{"formula": "Si2O(PO4)2", "sg": "R-3m, No. 166", "xc": "r2SCAN", "density [g/cm³]": 2.43, "energy above competing phases [meV/atom]": 129, "cohesive energy [eV/atom]": 5.71}
{"formula": "ZnB2S4", "sg": "P21, No. 4", "xc": "r2SCAN", "net magnetic moment [μB per atom]": 0.0}
{"formula": "H in Ti-doped Ir (50 ppm Ti, 555 °C, −1.5 GPa)", "xc": "VASP (PBEsol)", "remark": "positive pressure is hydrostatic tension", "migration barrier [eV]": 0.524, "trap's binding energy [eV]": 0.124, "log10 of the apparent D in m²/s": -9.736, "log10 of the apparent Sieverts' constant in mol/(m³ Pa^½)": -5.33}
{"formula": "NaAg2BiCl6", "sg": "R-3", "case": "(0001) surface", "xc": "r2SCAN+rVV10", "semilocal electron affinity [eV]": 4.06, "semilocal ionisation energy [eV]": 7.54}